First-principles data

r2SCAN+rVV10 predicts that Cu_Co (site 2 of 2) in Co3Se4O10Cl2 (No. 12) (1 in 6) has a net spin magnetic moment per cell of 16 μ_B and a maximum site-projected spin moment of 2.659 μ_B.
HSE06 predicts that BaSrBiCl (No. 8) has a hole eff. mass (directional harmonic avg.) of 0.479 m₀.
r²SCAN gives Br substituting for S in Cd3STe2 (Imm2) (1 in 5) a substitution energy E_sub of 0.9 eV.
HSE06 gives a Sc4RhAu2Ag(10-10) slab (No. 166) (5.4 Å film) (remark: doubtful: it includes the strain energy of another functional's geometry) a surface energy γ of 1.3 J m-2.
LDA gives Ba2CaCdTi2Se8 (Pm) (remark: doubtful) a me* of 1.66 m₀.
r2SCAN+SOC predicts that a Hf2Ga2Al(100) slab (No. 43) (11.6 Å film) (remark: doubtful: it includes the strain energy of another functional's geometry) has a surface energy γ of 1.8 J m-2.
MS-B86bl predicts that a CdHg2S3(100) slab (No. 44) (10.4 Å film) has a CBM depth below vacuum of 4.5 eV.
PBEsol predicts that a TaSi2C3(11-20) slab (No. 156) (7.0 Å film) has a density of states N(E) averaged over approximately EF ± 0.2 eV of 0.374 states/eV per atom.
PET-OMat-S (machine-learned potential) gives Au3InBiSb (No. 38) an enthalpy of formation of -0.1 eV/atom.
PET-OMat-S+D3(BJ) (machine-learned potential) gives Al4Se5S (Cm) an enthalpy of formation of -0.9 eV/atom.
r²SCAN gives V_Ni× (site 1 of 2) in Ni2AgCuAl6 (No. 156) (40-atom cell) an average outward displacement of the defect's nearest neighbors of -0.003 Å and a maximum atomic displacement in the host lattice of 0.200 Å.
PBEsol+DMFT predicts that a (001)-oriented film of CoNi2 (about 10 Å thick) has a theoretical bandgap energy of 0.0 eV.